Simulation summary

PBEsol on HSE06 geometries predicts that O on C's site next to a vacancy of C in C (Fd-3m) (charge +1, spin 1/2, about Cs symmetry, nucleus: C with 3 C at 1.49 to 1.51 Å, 2.66 Å from the atom with the most spin) (remark: may be spin-contaminated) has an isotropic ¹³C hyperfine coupling constant of -38.4 MHz, a dipolar part of the ¹³C hyperfine interaction, (A∥ − A_iso)/2 of -15.0 MHz and a ∫(ρ↑ − ρ↓) dV over the atom's Voronoi cell of -0.141 electrons.
PBEsol on HSE06 geometries gives a pair made of a F substitutional on C and a vanadium substitutional on Si in 4H-SiC (P6_3mc) (4H polytype, charge +3, spin 1/2, on the quasi-cubic site of C and the quasi-cubic site of Si, about C1 symmetry, nucleus: C with 3 Si at 1.86 to 1.89 Å and 1 V at 1.91 Å, 1.91 Å from the atom with the most spin) an isotropic ¹³C hyperfine coupling constant of -10.7 MHz, a dipolar part of the ¹³C hyperfine interaction, (A∥ − A_iso)/2 of 1.13 MHz and a ∫(ρ↑ − ρ↓) dV over the atom's Voronoi cell of -0.004 electrons.